DFT results

GGA-PBEsol run on wurtzite CdSe [P63mc] finished: lattice parameter a = 4.296 angstrom, unit cell dimension c = 7.012 angstrom, density = 5.672 g/cm³, nearest-neighbor distance averaged over all atoms = 2.629 angstrom, shortest Cd nearest-neighbour distance = 2.629 angstrom, longest Cd bond length in the first coordination shell = 2.634 angstrom [lab value: a = 4.298, c = 7.002 Å (wurtzite, 298 K, X-ray diffraction), density = 5.67 g/cm³ (hexagonal)]
GGA-PBEsol run on MnFeCo [I4mm], -1% uniaxial deformation along [100] finished: density of states within about 0.2 eV of the Fermi energy = 1.135 states/eV per atom, average band velocity magnitude at EF = 2.716 10⁵ m/s, largest local magnetic moment (spin contribution) = 2.380 Bohr magnetons, E(ε) − E(0) = 0.538 meV/atom, uniaxial stress (tension positive) = -1.494 GPa
PBE+D3(BJ) run on In3GaSe3S [P3m1] finished: atomic volume = 27.4 Å³ per atom
r²SCAN run on HfTaC2 [P4/mmm] finished: density of states within about 0.2 eV of the Fermi energy = 0.250 states/eV per atom, average band velocity magnitude at EF = 8.582 10⁵ m/s